non-crystalline InGaZnO4, O atom (bonded to 1 In and 3 Zn; 3.89 Å from the defect) at interstitial H (charge -1; as a hydroxyl; nearest metals Zn at 2.5 Å, Zn at 2.5 Å, Ga at 2.7 Å, In at 2.9 Å and Ga at 3.0 Å) | LAK on r2SCAN geometries (remark: such values missed their lab check; a learned potential made the glass; it may ionize in a larger cell; metals trap two of the electrons, and in HSE06 such forms are almost never as stable as charge +1) | nuclear quadrupole coupling constant C_Q of ¹⁷O: -2.17 MHz